TaWMo2N4 in Pmm2
functional: PBEsol
remark: doubtful: it includes the strain energy of another functional's geometry
formation energy per atom: -0.69 eV atom⁻¹